Task: estimate the DFT-r2SCAN result for the (001) surface of tetragonal Co4TbB4 (space group No. 137) (terminated by 2 Co, with 2 B beneath).
Answer: work function 4.68 eV

Q: What does DFT-r2SCAN give for the (111) surface of PdSb2 (space group Pa-3) (ending in 3 Sb over 3 Sb)?
A: The work function is 4.59 eV.

Task: estimate the DFT-r2SCAN result for the (103) surface of YRu2Si2 (space group I4/mmm) (ending in Ru over Si).
Answer: work function 4.24 eV

Q: What does DFT-r2SCAN give for a (11$\bar{2}$1)-oriented HfRhGa surface (space group P$\bar{6}$2m, #189) (top layer 2 Rh, then 2 Hf)?
A: The work function is 4.21 eV.